DFT results

We ran PET-OMAD-S (machine-learned potential) on BaLaAl₂Si₂ [P6/mmm] (2/2 superlattice) and found that its formation energy is -0.37 eV/atom.

When NaLiNb₂O₆ [R3] (2/2 superlattice) is calculated with DFT (PBE), the density is 4.417 g/cm³, the mean distance to the nearest neighbour is 1.961 Å, the lattice constant a is 5.387 Å, the lattice constant c is 27.97 Å, the mean distance from Li to its 6 nearest neighbours is 2.248 Å and the mean distance from Na to its 6 nearest neighbours is 2.407 Å.

We ran DFT (PBEsol) on CoNi₂Cu [P3m1] and found that its net magnetic moment is 0.69 μB/atom.

When a free-standing 2D crystal of SnS₂ (180°-twisted bilayer, S-on-Sn stacking) is calculated with PBE+D3(BJ), the calculated band gap is 1.45 eV.

We ran optB88-vdW on K₄Ag₂AsP [Amm2] (1/1 superlattice) (remark: doubtful: it includes the strain energy of another functional's geometry) and found that its formation energy is -0.46 eV/atom.

When InGaSb₂ [P3m1] is calculated with rSCAN (remark: doubtful: it includes the strain energy of another functional's geometry), the formation energy is -0.21 eV/atom.

We ran DFT (PBEsol) on HgMgSe₂ [P6₃mc] (remark: doubtful: the gap is so narrow that the bands may be inverted) and found that its mean electron effective mass is 0.04 m_e.

We ran DFT-LDA on Al₂MnNi [P4/mmm] and found that its density of states within about 0.4 eV of the Fermi level is 0.510 states/eV per atom, its spin polarisation near the Fermi level is -12.93 % and its largest spin moment on one atom is 2.441 μB.

We ran MACE-MPA-0 (machine-learned potential) on NiPdSi₂ [P2₁/m] and found that its formation energy is -0.52 eV/atom.

When Ba₂AsPBr₂ [Pc] (2/2 superlattice) is calculated with DFT-LDA (remark: doubtful: it includes the strain energy of another functional's geometry), the formation energy is -1.09 eV/atom.

We ran r2SCAN meta-GGA on Co₂NiPdGeSi₃ [Pm] (1/1 superlattice) (remark: doubtful: it includes the strain energy of another functional's geometry) and found that its formation energy is -0.38 eV/atom.

When TaNb5C3N3 [P31m] (1 + 1 superlattice) is calculated with r2SCAN meta-GGA, the density is 9.185 g/cm³, the mean distance to the nearest neighbour is 2.206 Å, the lattice constant a is 5.246 Å, the lattice constant c is 5.488 Å, the mean distance from N to its 6 nearest neighbours is 2.243 Å and the mean distance from C to its 6 nearest neighbours is 2.202 Å.

We ran DFT (PBEsol) on Rh2SiGe [P21/c] (2 + 2 superlattice) and found that its formation energy is -0.74 eV/atom.

We ran PBE+D3(BJ) on WSTe [P6₃mc] and found that its mean electronic relative permittivity is 14.83 and its long-wavelength refractive index (mean over directions) is 3.851.

We ran HSE06@PBE on MgZnSi₂N₄ [P3m1] (1/1 superlattice) and found that its calculated band gap is 2.28 eV.

We ran GFN1-xTB (tight binding) on MoWS₂Se₂ [P-6m2] (1/1 superlattice) (remark: doubtful: it relaxed to a cell whose proportions differ from the given one's by over 8%) and found that its mean electron effective mass is 0.83 m_e.

We ran revPBE on HgPbO₃ [R-3c] and found that its volume is 15.1 Å³/atom.

We ran DFT (PBEsol) on Cs₂Cd₂Br₃Cl₃ [R-3m] (1/1 superlattice) and found that its volume is 30.6 Å³/atom.

We ran DFT (PBE) on TiNbTa2Si8 [C222] (1 + 1 superlattice) and found that its formation energy is -0.50 eV/atom.

We ran DFT (PBE) on TcNi [P4/mmm] (1 + 1 superlattice) and found that its volume is 12.6 Å³/atom.

When a free-standing 2D crystal of BiSbSe₂Te (180°-twisted bilayer, Se-on-Te stacking) is calculated with revPBE+D3(BJ), the binding energy of the two layers is 0.583 J/m².

We ran PET-OMAD-S (machine-learned potential) on NbWAlC [P6₃mc] and found that its shear modulus (Hill average) is 108.3 GPa, its Young's modulus (Hill average) is 269.8 GPa, its elastic constant C11 is 284.9 GPa, its elastic constant C12 is 86.76 GPa, its elastic constant C13 is 135.9 GPa and its elastic constant C33 is 320.1 GPa.

When Na₄SiGeO₆ [Cm] (1/1 superlattice) is calculated with DFT-LDA, the density is 3.130 g/cm³, the mean distance to the nearest neighbour is 1.860 Å, the lattice constant a is 6.072 Å, the lattice constant b is 10.57 Å, the lattice constant c is 4.771 Å and the β of the conventional cell is 90.10 °.

We ran DFT (PBE) on Sc4AlGaN6 [Pmmn] (2 + 2 superlattice) and found that its density is 4.613 g/cm³, its mean distance to the nearest neighbour is 2.167 Å, its lattice constant a is 3.114 Å, its lattice constant b is 4.489 Å, its lattice constant c is 18.57 Å and its mean distance from Ga to its 6 nearest neighbours is 2.196 Å.